Within detailed balance with unit sticking on optB88-vdW//rev-vdW-DF2, Ru(tmm)(CO)3 adsorbed on Ru/Si-terminated CsCl-type RuSi(110) (tmm: trimethylenemethane) (remark: the same calculation in rev-vdW-DF2 missed its lab check on binding energies) is found to have a log₁₀ of the desorption rate coefficient in s⁻¹ at 200 °C of 11.2, a log₁₀ of the desorption rate coefficient in s⁻¹ at 300 °C of 12.1 and a log₁₀ of the desorption rate coefficient in s⁻¹ at 400 °C of 12.7.
solid Zn(tmeda)(C3F5O2)(Et) (C3F5O2 has SMILES O=C([O-])C(F)(F)C(F)(F)F) (molecular crystal, space group P21/c, 4 formula units per primitive cell) was studied in rev-vdW-DF2, where its average length of the Zn–O bonds equals 2.031 Å, its average length of the Zn–C bonds equals 1.978 Å, its average length of the Zn–N bonds equals 2.165 Å, its shortest intermolecular C···H distance equals 2.67 Å, its shortest H···H contact between neighboring molecules equals 2.13 Å and its shortest intermolecular O···H distance equals 2.46 Å.
An O atom (bonded to 1 In and 3 Zn; 2.61 Å from the defect) at an O vacancy holding two H (charge 0; as two H on metals; the missing O was bonded to 3 In and 1 Zn; nearest metals In at 2.0 Å, In at 2.5 Å, Zn at 2.5 Å, In at 2.7 Å and In at 2.8 Å) in amorphous mixed oxide of indium, gallium and zinc in the atomic proportions 5:1:3 was studied in LAK on r2SCAN geometries (remark: such values missed their lab check; a learned potential made the glass; includes a lasting rearrangement of the glass), where its ¹⁷O NMR quadrupolar coupling parameter C_Q equals -2.57 MHz.
Within r2SCAN-D4//ωB97X-D3(BJ), the gas-phase dissociative electron attachment e⁻ + Pd(PMe3) → Pd⁻ + PMe3 (remark: not checked against measurements) is found to have a thermochemical threshold at 0 K of 1.70 eV.
the aqueous conversion of [Ru(C3H6NO2)(H2O)4]²⁺ (octahedral, doublet, ligand bound by 1 amine N and 1 carboxyl O) to [Ru(C3H7NO2)(OH)(H2O)4]²⁺ (octahedral, doublet, ligand bound by 1 carboxyl O, protonated at amine N) (balanced by liquid water; ligand, in any protonation state: β-alaninate) was studied in ωB97M-V/SMD//B3LYP-D4 with 12 explicit outer waters and a learned potential's vibrations (remark: not checked against measurements; unsure by about 10 kJ/mol), where its ΔG° at 25 °C equals 42.0 kJ mol⁻¹.
Within PBEsol on HSE06 geometries, the point defect Mo_i in monoclinic HfO2 (charge -1, spin 1/2, about C1 symmetry, nucleus: Hf with 7 O at 2.12 to 2.27 Å and 1 Mo at 2.53 Å, 2.53 Å from the atom with the most spin) (remark: hardly checked against measurements for such a metal; the isotropic part lacks core polarization) is found to have a ¹⁷⁷Hf Fermi contact hyperfine interaction of 6.95 MHz and a dipolar ¹⁷⁷Hf hyperfine coupling constant T (A∥ = a_iso + 2T) of -0.61 MHz.
The reaction AcOH* → AcOH at a full inhibitor layer of acetic acid (bound by AcOH + OH* → C2H3O2* + H2O; 3.9 per nm²) on OH-terminated amorphous Ta2O5 (4.7 OH nm⁻²) (cell footprint 1.27 nm²) was studied in transition-state theory on ωB97M-V//r2SCAN+rVV10 (remark: r2SCAN+rVV10 missed its lab check on layers' densities and losses; an unconfirmed saddle; one patch of a glass that a learned potential made; the loss may only thin the layer; the saddle may be that of another motion; the slab has a lower form; with estimated vibrations), where its lg(r_net / s⁻¹) per site, competing pathways excluded, T = 150 °C equals 0.9, its lg(r_net / s⁻¹) per site, competing pathways excluded, T = 250 °C equals 3.3, its lg(r_net / s⁻¹) per site, competing pathways excluded, T = 350 °C equals 5.0 and its lg(r_net / s⁻¹) per site, competing pathways excluded, T = 450 °C equals 6.2.
a single gas-phase pair of neutral Na and Pb atoms (lowest state found, E(AB) − E(A) − E(B)) was studied in scalar-relativistic MP2 (remark: not checked against measurements; lacks spin-orbit coupling, which matters here), where its interatomic potential energy U(r) at r = 1.5 Å equals 15.34 eV, its interatomic potential energy U(r) at r = 1.6 Å equals 10.48 eV, its interatomic potential energy U(r) at r = 1.8 Å equals 4.755 eV, its interatomic potential energy U(r) at r = 2 Å equals 1.810 eV, its interatomic potential energy U(r) at r = 2.2 Å equals 0.245 eV and its interatomic potential energy U(r) at r = 2.4 Å equals -0.572 eV.
the gas-phase dissociation Cu(acac)(CO)⁺ → Cu(CO)⁺ + acac (acac: acetylacetonato) was studied in ωB97M-V//ωB97X-D3(BJ) (remark: not checked against measurements), where its reaction energy for dissociation at 0 K equals 3.06 eV.
Within ωB97M-V//r2SCAN+rVV10, a neutral Sc atom on Ga's site in H-covered GaN(0001) (H on three top atoms in four, 1.05 nm² cell) (remark: r2SCAN+rVV10 missed its lab check) is found to have a segregation energy from the fifth atomic layer to the top atomic layer (a covered site) (negative if favourable) of 0.71 eV, a segregation energy from the fifth atomic layer to the top atomic layer (a threefold site) (negative if favourable) of -0.31 eV and a segregation energy E_seg in the third atomic layer relative to the fifth (negative if favourable) of 0.05 eV.
Within rev-vdW-DF2, NO on the Al/Co-terminated (110) surface of CoAl is found to have a shortest adsorbate-to-substrate N–Co bond distance of 1.82 Å and a N-O bond length of the adsorbed species of 1.21 Å.
gaseous SiCl(NCO)⁺ (doublet, cation of: chloro(isocyanato)silicon) was studied in ωB97X-D3(BJ), where its vibrational zero-point energy equals 0.433 eV, its lowest harmonic vibrational frequency equals 83 cm-1 and its highest normal-mode frequency (harmonic) equals 2407 cm-1.
gaseous TaCl(OEt) (name: chloro(ethoxo)tantalum) was studied in ωB97M-V//ωB97X-D3(BJ) (remark: a ground state's spin is unsure; spin-contaminated), where its E_el(quartet) − E_el(doublet) equals 0.17 eV.
A nearest-neighbor V_O–V_Ti pair in rutile TiO2 (charge -1, spin 1/2, about C1 symmetry, nucleus: O with 2 Ti at 1.75 to 1.86 Å, 2.77 Å from the atom with the most spin) was studied in r2SCAN on HSE06 geometries (remark: this charge is never the stable one; in a test radical the isotropic part was over 25% off the all-electron value), where its a_iso(¹⁷O) equals -6.15 MHz and its axial component of the ¹⁷O hyperfine tensor, (A∥ − A_iso)/2 equals -4.52 MHz.
Bis(ethylcyclopentadienyl)ruthenium adsorbed on a full inhibitor layer of acetylacetone (enol) (bound by Hacac → C5H7O2* + ½ H2; 2.7 per nm²) on bare Co(0001) (1.47 nm² cell) was studied in transition-state theory on optB88-vdW//r2SCAN+rVV10 (remark: not checked against measurements; with estimated vibrations), where its Arrhenius activation energy of molecular desorption at 250 °C equals 0.84 eV, its log10[k_des,mol (s⁻¹)] at 150 °C equals 8.2, its log10[k_des,mol (s⁻¹)] at 250 °C equals 10.2 and its log10[k_des,mol (s⁻¹)] at 350 °C equals 11.5.
Within PBEsol ΔSCF on r2SCAN+rVV10 geometries, a C atom (in C6H19AlHfN3O2; bonded to 3 H and N; one of 6 alike) of the adsorbed product of the step Al-O-H* + Hf(NMe2)4 → Al-O-Hf(NMe2)3* + HNMe2 (earlier: AlMe3 monomer binds at O-H and loses Me as CH4, then H2O replaces the grafted group's Me with OH, releasing CH4 (twice)) on (101) face of alpha-cristobalite SiO2 carrying 4.9 hydroxyls per square nanometre as single silanols (coverage 0.61 × 10¹⁴ cm⁻²) (remark: its lab check passed, but had no case like this; the product may have lower forms) is found to have a C 1s BE (vs. E_vac of the adsorbate-free surface, one-point calibration to experiment) of 290.83 eV.
Within r2SCAN+rVV10, the reaction Si-H* + Hf(NEtMe)4 → Si-Hf(NEtMe)3* + HNEtMe (ligand exchange on a hydrogen-ended surface) on H:Si0.5Ge0.5(100)-2×1 (two H per dimer, one on each atom) (cell cross-section 1.22 nm² parallel to the surface) (remark: not checked against measurements; one random arrangement of the alloy) is found to have an adsorption energy prior to reaction, negative for binding of -0.85 eV, a reaction energy after desorption of the gaseous product, relative to the separated reactants of -0.16 eV, a reaction energy from separated reactants to separated products, best site found of -0.27 eV, a reaction energy ΔE, separated reactants → adsorbed products (before desorption) of -0.58 eV and an energy of desorption of the gaseous product of 0.43 eV.
Within LAK on r2SCAN geometries, an In atom (bonded to 5 O; 3.77 Å from the defect) at an O vacancy holding one H (charge -1; as H on metal; the missing O was bonded to 1 In, 2 Ga and 1 Zn; nearest metals Ga at 1.8 Å, In at 2.0 Å, In at 2.2 Å, Zn at 2.5 Å and In at 3.2 Å) in amorphous mixed oxide of indium, gallium and zinc in the atomic proportions 1:2:1 (remark: such values missed their lab check, which had only other elements; a learned potential made the glass; the structure isn't a minimum in HSE06; metals trap two of the electrons, and in HSE06 such forms are almost never as stable as charge +1) is found to have a quadrupole coupling constant C_Q of ¹¹⁵In of -249 MHz.
Within detailed balance with unit sticking on optB88-vdW//rev-vdW-DF2, adsorbed AlH3 on Cu(111) (remark: the same calculation in rev-vdW-DF2 missed its lab check on binding energies; some starts fell apart, so it may be short-lived) is found to have a log₁₀ of the desorption rate coefficient in s⁻¹ at 200 °C of -1.0, a log₁₀ of the desorption rate coefficient in s⁻¹ at 300 °C of 1.9 and a log₁₀ of the desorption rate coefficient in s⁻¹ at 400 °C of 4.0.
oxygen vacancy in amorphous InGaZnO4 (simulation cell of 168 atoms, sample ID 6) was studied in HSE06 (relaxed in HSE06) + transition-state theory with r2SCAN prefactors (remark: a learned potential made the glass; not checked against measurements), where its lg(D / cm² s⁻¹) at 100 °C for q = +2 equals -19.7, its lg(D / cm² s⁻¹) at 200 °C for q = +2 equals -15.7, its lg(D / cm² s⁻¹) at 300 °C for q = +2 equals -13.3 and its lg(D / cm² s⁻¹) at 400 °C for q = +2 equals -11.6.
Within HSE06, the point defect Ge_Mo in 2H-MoSe2 is found to have a ZPL for capture of a valence-band hole (initial charge state -2) of 0.96 eV, a Franck–Condon relaxation energy on hole trapping by the -2 charge state of 0.06 eV, an emission peak energy for radiative hole capture in charge state -2 of 0.90 eV and an emission bandwidth at 300 K for hole capture by a center of charge -2 of 0.13 eV.
Co_4 on monolayer h-BN (lowest-energy geometry found, no chemical reaction with the support) was studied in r2SCAN+rVV10 (remark: this method missed its lab check; the reference is hcp Co, though this method puts fcc lower), where its energy per atom relative to the bulk metal equals 2.77 eV.
A nearest-neighbor F_O–V_O pair in rutile SnO2 in P42/mnm, tetragonal (lowest-energy state along the hop path) was studied in PBEsol (remark: the pair may not be bound; a rival form or path lies close; not checked against measurements), where its V_rel (q = +3, E_F = VBM) equals 2.1 Å³ and its relaxation volume of the defect with charge +3, electron chemical potential at the CBM equals 27.9 Å³.
V,N-codoped polar orthorhombic HfO2 (Pca2₁) with V on 3.12% of cation sites and N on 1.56% of anion sites (unstressed, one Hf31VO63N special quasi-random structure, single-domain, long axis labelled 1, positive 3 along the polarization relative to the fluorite parent phase) was studied in HSE06 (remark: not checked against measurements), where its piezoelectric coefficient e33 equals -1.37 C/m², its piezoelectric coefficient e31 equals -2.31 C/m², its piezoelectric coefficient e32 equals -1.57 C/m², its piezoelectric coefficient e15 equals -0.44 C/m² and its piezoelectric coefficient e24 equals 0.52 C/m².